Computed values

According to transition-state theory on rev-vdW-DF2//r²SCAN+rVV10, AlCl3 adsorbed on amorphous Si3N4 with 4.3 NH2 and 4.3 NH per nm² (1.16 nm² cell) (remark: not checked against measurements; one patch of a glass that a learned potential made; the slab has a lower form) has an Arrhenius desorption activation energy of the intact molecule at 250 °C of 2.22 eV, a log10 of the first-order rate constant for molecular desorption in s⁻¹ at 150 °C of -9.4, a log10 of the first-order rate constant for molecular desorption in s⁻¹ at 250 °C of -4.4, a log10 of the first-order rate constant for molecular desorption in s⁻¹ at 350 °C of -0.9 and a log10 of the first-order rate constant for molecular desorption in s⁻¹ at 450 °C of 1.5. According to transition-state theory on HSE06-D3(BJ)//r²SCAN+rVV10, tetrakis(dimethylamido)molybdenum adsorbed on a full inhibitor layer of bis(dimethylamino)dimethylsilane (bound by SiMe2(NMe2)2 + H* → SiC4H12N* + C2H7N; 1.8 per nm²), less one molecule per cell, on amorphous Al₂O₃ with 7.2 OH/nm² (in-plane cell area 1.11 nm²) (remark: not checked against measurements; its electronic state is in doubt; one patch of a glass that a learned potential made; the slab has a lower form; with estimated vibrations) has an Arrhenius desorption activation energy of the intact molecule at 250 °C of 1.34 eV, a log10 of the first-order rate constant for molecular desorption in s⁻¹ at 150 °C of 7.2, a log10 of the first-order rate constant for molecular desorption in s⁻¹ at 250 °C of 10.2 and a log10 of the first-order rate constant for molecular desorption in s⁻¹ at 350 °C of 12.3. According to transition-state theory on HSE06-D3(BJ)//r²SCAN+rVV10, MoCl5 adsorbed on a full inhibitor layer of dichlorodimethylsilane (bound by SiMe2Cl2 + H* → SiC2H6Cl* + HCl; 2.8 per nm²), less one molecule per cell, on amorphous SiO₂ with 4.1 OH/nm² (in-plane cell area 1.45 nm²) (remark: not checked against measurements; one patch of a glass that a learned potential made; the slab has a lower form; with estimated vibrations) has an Arrhenius desorption activation energy of the intact molecule at 400 °C of 0.71 eV, a log10 of the first-order rate constant for molecular desorption in s⁻¹ at 250 °C of 9.7, a log10 of the first-order rate constant for molecular desorption in s⁻¹ at 400 °C of 11.3 and a log10 of the first-order rate constant for molecular desorption in s⁻¹ at 550 °C of 12.2. At the transition-state theory on rev-vdW-DF2//r²SCAN+rVV10 level, (1-ethyl-1,4-cyclohexadiene)(ethylbenzene)ruthenium adsorbed on a full inhibitor layer of butanal (bound by butanal → C4H7O* + ½ H2; 3.8 per nm²) on pristine Ru(0001) (in-plane cell area 1.57 nm²) (remark: not checked against measurements; with estimated vibrations) shows an Arrhenius desorption activation energy of the intact molecule at 250 °C of 0.67 eV, a log10 of the first-order rate constant for molecular desorption in s⁻¹ at 150 °C of 11.1 and a log10 of the first-order rate constant for molecular desorption in s⁻¹ at 250 °C of 12.7. At the transition-state theory on r²SCAN+rVV10 level, bis(tert-butylimido)bis(dimethylamido)molybdenum adsorbed on bare W(110) (1.48 nm² cell) shows an Arrhenius desorption activation energy of the intact molecule at 250 °C of 5.58 eV, a log₁₀ of the Arrhenius prefactor for desorption of the intact molecule, in s⁻¹, at 250 °C of 24.5, a log10 of the first-order rate constant for molecular desorption in s⁻¹ at 150 °C of -42.0, a log10 of the first-order rate constant for molecular desorption in s⁻¹ at 250 °C of -29.3, a log10 of the first-order rate constant for molecular desorption in s⁻¹ at 350 °C of -20.7 and a log10 of the first-order rate constant for molecular desorption in s⁻¹ at 450 °C of -14.5. At the transition-state theory on r²SCAN+rVV10 level, bis(ethylcyclopentadienyl)ruthenium adsorbed on a full inhibitor layer of (dimethylamino)trimethylsilane (bound by SiMe3(NMe2) + H* → SiC3H9* + C2H7N; 2.5 per nm²), less one molecule per cell, on Ru(0001) surface covered by disordered RuO₂ with 3.8 OH/nm² (Ru native-oxide model) (in-plane cell area 1.57 nm²) (remark: not checked against measurements; one patch of a glass that a learned potential made; with estimated vibrations) shows an Arrhenius desorption activation energy of the intact molecule at 250 °C of 0.79 eV, a log₁₀ of the Arrhenius prefactor for desorption of the intact molecule, in s⁻¹, at 250 °C of 18.2, a log10 of the first-order rate constant for molecular desorption in s⁻¹ at 150 °C of 8.8, a log10 of the first-order rate constant for molecular desorption in s⁻¹ at 250 °C of 10.6 and a log10 of the first-order rate constant for molecular desorption in s⁻¹ at 350 °C of 11.8. According to transition-state theory on optB88-vdW//r²SCAN+rVV10, MoO2Cl2 adsorbed on TiN(111) + 1 ML O (next-layer N sites) + 1/3 ML H (on O) (in-plane cell area 0.93 nm²) (remark: not checked against measurements; crowded by its periodic images; the adsorbed molecule is an ion) has an Arrhenius desorption activation energy of the intact molecule at 250 °C of 1.13 eV, a log10 of the first-order rate constant for molecular desorption in s⁻¹ at 150 °C of 4.0, a log10 of the first-order rate constant for molecular desorption in s⁻¹ at 250 °C of 6.6, a log10 of the first-order rate constant for molecular desorption in s⁻¹ at 350 °C of 8.3 and a log10 of the first-order rate constant for molecular desorption in s⁻¹ at 450 °C of 9.5. According to transition-state theory on ωB97M-V//r²SCAN+rVV10, (cyclopentadienyl)tris(dimethylamido)hafnium adsorbed on a full inhibitor layer of butylamine (bound by BuNH2 + OH* → C4H10N* + H2O; 4.2 per nm²) on amorphous HfO₂ with 6.7 OH/nm² (in-plane cell area 1.19 nm²) (remark: not checked against measurements; one patch of a glass that a learned potential made; with estimated vibrations) has an Arrhenius desorption activation energy of the intact molecule at 250 °C of 0.88 eV, a log10 of the first-order rate constant for molecular desorption in s⁻¹ at 150 °C of 8.6, a log10 of the first-order rate constant for molecular desorption in s⁻¹ at 250 °C of 10.6 and a log10 of the first-order rate constant for molecular desorption in s⁻¹ at 350 °C of 11.9.